Calculations on the exchange reaction RuHCl(CO)3(g) + SiH4(g) → RuH2(CO)3(g) + SiH3Cl(g) with ωB97X-D3(BJ) yield a distance between the newly bonded Ru and H atoms in the first product of 1.54 Å, a Mayer bond index for the Ru-H bond formed in the first product of 0.90, a first product's Hirshfeld charge on ruthenium of 0.21 e, a length of the newly formed Si–Cl bond in the second product of 2.05 Å, a Mayer bond order (MBO) of the newly formed Si–Cl bond in the second product of 1.13 and a Hirshfeld charge at the Si center of the second product of 0.34 e. With rev-vdW-DF2//r2SCAN+rVV10, we obtain for the etch step (*N)3Si(NH2) + HF(g) + H2O(g) → (*N)2SiF(NH2) + *NH + H2O(g) (HF breaking the Si-N back bond, with H2O as the proton's relay) on NH2/NH-terminated β-Si3N4(10-10) (4.5 NH2/nm², 4.5 NH/nm²) (computational cell spanning 1.32 nm² in the surface plane) (remark: not checked against measurements) a reaction energy from separated reactants to separated products of -0.48 eV and an energy of the separated products relative to the separated reactants for the best site found of -0.77 eV.